Calculated properties

AsGaIn5P3Sb2 [P1, #1]; PBEsol; formation energy: -0.14 eV/atom
Cu3Se2Tl [C2/m, #12]; PBEsol; formation energy: -0.17 eV/atom
As5P3 [P3m1, #156]; optPBE-vdW; formation energy: 0.05 eV/atom
Ba6MgZnS8 [R32]; r²SCAN; formation energy: -2.12 eV/atom